According to r2SCAN+rVV10, an N atom (in C8H25MoN4; bonded to 2 C and Mo; one of 2 alike) of reacted Mo(NMe2)4 (turned into C8H25MoN4 (with H from the slab, on O)) on amorphous Al2O3 bearing 7.2 OH groups per square nanometer (coverage 0.90 per nm²) (remark: one small patch, and a learned potential made the glass; the surface is metastable, as it has a lower form; other products may be lower) has a smallest bond length d(N–C) of 1.45 Å, a length of the longest nitrogen–carbon bond of 1.46 Å, a d(N–Mo) of 1.94 Å and a z coordinate relative to the highest non-hydrogen atom of the slab without adsorbate of 2.6 Å.
According to binary-encounter-Bethe (BEB) theory on Hartree-Fock orbitals with an ωB97M-V threshold, gaseous SiCl2(NEt2) (name: dichloro(diethylamido)silicon) (remark: not checked against measurements) has a Maxwellian-averaged ionization rate coefficient at an electron temperature of 2 eV of 5.5e-16 m³/s, a Maxwellian-averaged ionization rate coefficient at an electron temperature of 3 eV of 4e-15 m³/s, a Maxwellian-averaged ionization rate coefficient at an electron temperature of 5 eV of 2.6e-14 m³/s and a Maxwellian-averaged ionization rate coefficient at an electron temperature of 10 eV of 1.4e-13 m³/s.
At the ωB97X-D3(BJ) level, the IrF6 + HI → IrF5I + HF TS (protolysis, gas phase) (quartet path, step 1 of 2) shows a r_H–F (bond formed during the reaction) of 2.57 Å and a Mayer bond index of the H-F bond that the reaction creates of 0.00.
At the ωB97X-D3(BJ) level, gaseous Ti(OMe) (name: methoxotitanium) (remark: a ground state's spin is unsure) shows a Hirshfeld charge on Ti of 0.26 e, a sum of Hirshfeld atomic charges over the OCH3 ligand of -0.26 e, a Ti Hirshfeld spin population of 2.96 and a Hirshfeld α − β electron population of the CH3O fragment of 0.04.
At the DFT-LDA level, the tetragonal (P42/nmc) phase of HfO2 doped with Sc on 6.25% of cation sites, with 1.56% of the O sites vacant for charge compensation (stress-free, one quasi-random Hf30Sc2O63 cell) (remark: not checked against measurements) shows an ε∞ (mean) of 5.20.
According to HSE06 hybrid DFT, a Pd interstitial in indium arsenide (remark: a lower state may be missing; spin-orbit coupling matters here, and is left out; less sure for a partly filled d or f shell; a charge may not be stable; this method missed its lab check) has a (1+/0) thermodynamic transition level above the valence band edge of 0.06 eV and a (1+/0) thermodynamic transition level below the conduction band edge of 0.36 eV.
At the r2SCAN meta-GGA level, H grain-boundary diffusion in the Σ = 11 (113)[1-10] symmetric tilt GB of FCC Al (remark: this method missed its lab check) shows a Q ∥ [1-10] (incl. any defect formation) of 0.20 eV, a Q ∥ [33-2] (incl. any defect formation) of 0.34 eV, an activation energy difference relative to bulk diffusion, along the easiest direction of -0.01 eV and an activation energy in the easiest direction minus the bulk value, plus the segregation energy of -0.26 eV.
At the r2SCAN+rVV10//PBE0-D3(BJ) level, the gas-phase reaction AlH(CH3)I → Al(CH3) + HI (remark: the same calculation in ωB97M-V missed its lab check) shows an enthalpy of reaction at 298 K of 279.4 kJ mol⁻¹.
According to LAK, h-HfRuP (remark: not checked against measurements; the lattice has imaginary phonons at 295 K in one or more functionals) has a total Fermi surface area, summed over both spins of 18.9 Å⁻², an average Fermi velocity of 3.06 ×10⁵ m/s and a g(EF), electronic density of states per atom at the Fermi level of 0.725 states/(eV atom).
At the r2SCAN+rVV10 level, polar orthorhombic (Pca21) ZrO2 with Si on 6.25% of the cation sites ((001) film at -2% biaxial strain, one quasi-random Zr30Si2O64 cell, single domain, axis 1 the long one and 3 along the polarization as counted from fluorite) (remark: not checked against measurements) shows a second-order elastic constant C11 of 370 GPa, a second-order elastic constant C22 of 388 GPa, a second-order elastic constant C33 of 413 GPa, a second-order elastic constant C23 of 144 GPa, a second-order elastic constant C13 of 125 GPa and a second-order elastic constant C12 of 164 GPa.
According to r2SCAN meta-GGA, cleavage through a sheet of interstitial H in the (111) plane of Rh in Fm-3m (4.0 H per nm² or 1 per 4 primitive cells of the plane, neutral cell, cut between atomic planes 2.19 Å apart, with H in the crystal before cleaving) has a H Bader charge of -0.08 e, a shortest H-Rh interatomic distance of 1.938 Å and an expansion perpendicular to the sheet of 0.09 Å.
According to r2SCAN + T-matrix and Boltzmann transport, a substitutional Ni dopant in diamond (carbon) (charge +1, 1 unpaired electron, no free-carrier scattering, 1e20 defects/cm³) (remark: this method missed its lab check on dopants that give free carriers; leaves out scattering by the defect's spin or reorientation; rough, as its spin state depends on the k-points; rough, as a distortion around the defect is nearly unstable) has a relative decrease in lattice thermal conductivity κL at 300 K of 87 % and a Δ(1/κ) at 300 K of 2.9 m K/kW.
According to B2GP-PLYP-D3(BJ)//ωB97X-D3(BJ), the gas-phase dissociative ionization e⁻ + GaH(NMe2) → Ga(NMe2)⁺ + H + 2 e⁻ (remark: not checked against measurements) has a reaction threshold energy from thermochemistry at 0 K of 8.68 eV.
At the r2SCAN+rVV10 level, a surface C atom (bonded to 5 Ta; level with the surface's top heavy atom; one of 13 alike) of pristine TaC(100) shows a smallest bond length d(C–Ta) of 2.23 Å and a length of the longest carbon–tantalum bond of 2.32 Å.
According to B2GP-PLYP-D3(BJ)//ωB97X-D3(BJ), the gas-phase dissociative ionization e⁻ + NiF(dmamp) → Ni(dmamp)⁺ + F + 2 e⁻ (dmamp: 1-dimethylamino-2-methyl-2-propoxo) (remark: not checked against measurements) has a reaction threshold energy from thermochemistry at 0 K of 11.68 eV.
According to HSE06 hybrid DFT, interstitial N in CaF2 in Fm-3m (remark: a lower state may be missing; the guest may have taken a host atom's site; a further charge may be stable; this method missed its lab check) has a minimum stable charge q_min of -3 e.